DFT results

At the GGA-PBE level, rhombohedral indium silver bismuth antimonide InAg<sub>2</sub>BiSb<sub>2</sub> [R3m] shows a calculated VBM–CBM gap of 0.00 eV. According to GGA-PBE, tetragonal hafnium tin oxide HfSnO<sub>4</sub> [P-4m2] has a calculated VBM–CBM gap of 1.76 eV.